DFT results

Within r²SCAN ΔSCF on r²SCAN+rVV10 geometries, a C atom (in CH3; bonded to 3 H, and to Pt of the surface; one of 2 alike) of reacted GaMe3 (split into CH3Ga (on Pt) and 2 × CH3 (on Pt)) on pristine Pt(111) (θ = 0.94 nm⁻²) (remark: not checked against measurements; other products may be lower) is found to have a C 1s CLS (ref.: C bonded to 3 H and Ga in GaMe3 gas, WF of adsorbate-free surface added) of -0.82 eV, an initial-state part of the C 1s shift (relative to C bonded to 3 H and Ga in gaseous GaMe3, after adding the adsorbate-free surface's work function) of 2.01 eV and a final-state (screening) part of the C 1s shift (relative to C bonded to 3 H and Ga in gaseous GaMe3, after adding the adsorbate-free surface's work function) of -2.83 eV.
A C atom (in C2H6Al; bonded to 3 H and Al, and to Ir of the surface) of the adsorbed product of the step AlHMe2 → AlMe2* + H* on pristine Ir(111) (θ = 0.98 nm⁻²) was studied in RPBE ΔSCF on r²SCAN+rVV10 geometries (remark: not checked against measurements; the product may have lower forms), where its core-level C 1s binding-energy shift (relative to C bonded to 3 H and Al in gaseous AlHMe2, after adding the adsorbate-free surface's work function) equals -0.62 eV.
Within PBEsol ΔSCF on r²SCAN geometries, an added O atom (bonded to 3 W at 2.06 to 2.17 Å and 1 Al at 2.17 Å; 1.4 Å outside the electrode's outer plane) at interstitial O (1.4 Å outside the electrode's outer plane) in a stack of W(110)–amorphous Al2O3–W(110) junction with O added at an areal density of 6.2 nm⁻² (remark: atoms' shifts narrowly missed their lab check; one small model of the interface; the stack has a lower, rebuilt form; the oxide's binding energies are probably too high) is found to have an O 1s CEBE (zero at EF, scale calibrated to one measured line) of 531.01 eV.
Within r²SCAN on r²SCAN+rVV10 geometries, an F atom (in a molecule with no bond to the surface; bonded to Cl; F-Cl 1.60 Å) of intact adsorbed ClF3 on F-terminated m-HfO2(-111) (18.3 F nm⁻²) (θ = 0.76 nm⁻²) (remark: the surface is metastable, as it has a lower form; partly dissociated, with a bond stretched by over 18%; a bond of the surface opens) is found to have an initial-state Bader charge of F (no core hole) of -0.37 e.